amorphous In-Ga-Zn oxide (In:Ga:Zn = 1:3:2), O atom (bonded to 1 Ga and 2 Zn; to 2 Ga and 2 Zn without the defect; 2.86 Å from the defect) at an O vacancy (charge +2; the missing O was bonded to 3 Ga; nearest metals Ga at 1.7 Å, Ga at 1.9 Å, Zn at 3.1 Å, Zn at 3.3 Å and Ga at 3.4 Å) by r2SCAN meta-GGA (remark: such values missed their lab check; a learned potential made the glass; includes a lasting rearrangement of the glass) → ¹⁷O NMR quadrupolar coupling parameter C_Q 4.52 MHz, asymmetry parameter of the nuclear quadrupole interaction 0.72
elementary step SiHN(CH3)2* + * → SiN(CH3)2* + H* on NbSi2(10-12) with Si termination by rev-vdW-DF2 (remark: not checked against measurements) → ΔrE for separately adsorbed species -0.25 eV
the gas-phase dissociative ionization e⁻ + CF3COF → CF3 + FCO⁺ + 2 e⁻, parent molecule: trifluoroacetyl fluoride by ωB97M-V//ωB97X-D3(BJ) → thermochemical onset at 0 K 13.21 eV
antiparallel bilayer of HfSe2 on ZrSe2 in AbC CbA stacking, stacking listed bottom to top, anions in uppercase, layers strained to a common in-plane lattice constant by r²SCAN+rVV10 (remark: not checked against measurements) → total energy relative to the AbC AcB stacking 69.64 meV per unit cell, vertical distance between the nearest atomic planes of adjacent layers 3.709 Å, dipole potential step (upper vacuum relative to lower vacuum) 37.4 mV